Calculated properties

At the r2SCAN+U level, CoSiO3 (Pbca) shows an isochoric specific heat at 298 K of 0.620 J/(g K). At the r²SCAN level, BaBi2Ga2O7 (C2) shows an isochoric specific heat at 298 K of 0.297 J/(g K). According to r2SCAN+rVV10, SrAg2Se2 (P-3m1) has an isochoric specific heat at 298 K of 0.264 J/(g K). At the r²SCAN level, Ga2P3O9F3 (P6_3/m) shows an isochoric specific heat at 298 K of 0.638 J/(g K). At the r²SCAN level, lithium niobite (LiNbO2) (P6_3/mmc) shows an isochoric specific heat at 298 K of 0.561 J/(g K). According to r²SCAN, Sr3Ga3Ge2NbO14 (P321) has an isochoric specific heat at 298 K of 0.466 J/(g K). According to r²SCAN, YBiO4 (C2/c) has an isochoric specific heat at 298 K of 0.328 J/(g K). According to r2SCAN+rVV10, CuAuF5 (C2/c) has an isochoric specific heat at 298 K of 0.408 J/(g K).